DFT results

HfGe₃O₈ (space group C2/m), neutral interstitial hydrogen atom, 36 atoms per supercell, pure elements as reference by DFT-PBEsol => formation energy E_f 1.01 eV
Sc₃Zr₅N₈ (space group R3̄m), neutral vacancy on the nitrogen sublattice (next to 2 Sc and 4 Zr), 32 atoms per supercell, pure elements as reference by MACE-MPA-0 (machine-learned potential) => formation energy E_f 3.76 eV
Hf₄Ti₂Al₃C₃ (space group C2/c), neutral vacancy on the aluminum sublattice (site 2 of 2), 24 atoms per supercell, pure elements as reference by DFT (LDA) (remark: doubtful: it includes the strain energy of another functional's geometry) => formation energy E_f 3.00 eV
SrPdAg₄ (space group F4̄3m), neutral vacancy on the strontium sublattice, 24 atoms per supercell, pure elements as reference by SOGGA (remark: doubtful: it includes the strain energy of another functional's geometry) => formation energy E_f 3.56 eV
Zr₆MnS₂ (space group P31m), neutral vacancy on the sulfur sublattice, 27 atoms per supercell, pure elements as reference by MACE-MPA-0 (machine-learned potential) => formation energy E_f 3.65 eV
Nb₁₄ZnSn (space group P4/mmm), neutral vacancy on the niobium sublattice (site 1 of 5), 32 atoms per supercell, pure elements as reference by PET-OMAD-S (machine-learned potential) => formation energy E_f 2.17 eV
SrGeP2O8 (space group C2/c), neutral P vacancy, 48-atom cell, from the pure elements by DFT-HSE06 => formation energy E_f 12.75 eV
CaGaSn (space group P6₃/mmc), neutral vacancy on the gallium sublattice, 36 atoms per supercell, pure elements as reference by DFT-r2SCAN => formation energy E_f 0.94 eV
Mn₃Ir (space group Pm3̄m), neutral vacancy on the manganese sublattice, 32-site supercell, μ_Mn at the Mn-rich limit by DFT-PBEsol (remark: doubtful) => formation energy E_f 0.51 eV
ZrBrCl, neutral Zr vacancy in a sheet, 36-atom cell, from the pure elements by DFT-r2SCAN => formation energy E_f 1.19 eV
MgScSe₂ (space group P3̄m1), neutral native selenium interstitial, 36 atoms per supercell, pure elements as reference by OFR2 (remark: doubtful: it includes the strain energy of another functional's geometry) => formation energy E_f 0.90 eV
Lu₅Sn₃O (space group Fmmm), neutral vacancy on the lutetium sublattice (site 1 of 3), 36 atoms per supercell, pure elements as reference by r2SCAN+rVV10 => formation energy E_f 1.93 eV
Ba3Ti2S7 (space group I4/mmm), neutral Ti vacancy, 24-atom cell, from the pure elements by DFT-r2SCAN (remark: doubtful: the cell's symmetry or starting geometry may have kept it from a lower structure) => formation energy E_f 8.17 eV
TiHf₂NbC₄ (space group P2/m), neutral interstitial hydrogen atom, 32 atoms per supercell, pure elements as reference by r2SCAN+SOC (remark: doubtful: it includes the strain energy of another functional's geometry) => formation energy E_f 1.25 eV
Gd3CuSnS7 (space group P63), neutral S vacancy (site 3 of 3), 24-atom cell, from the pure elements by DFT-PBEsol => formation energy E_f 3.76 eV
ordered In₀.₅Ga₀.₅P (space group P4̄m2), neutral phosphorus antisite on the indium site (site 1 of 2), 32 atoms per supercell, pure elements as reference by MS-PBEl (remark: doubtful: it includes the strain energy of another functional's geometry) => formation energy E_f 2.08 eV